ordered AlSiTe0.75Se0.25 in Pm | HSE06 (remark: doubtful: it includes the strain energy of another functional's geometry) | energy relative to the composition-weighted average of AlSiTe and AlSiSe in their R-3m forms: 4.486 meV/atom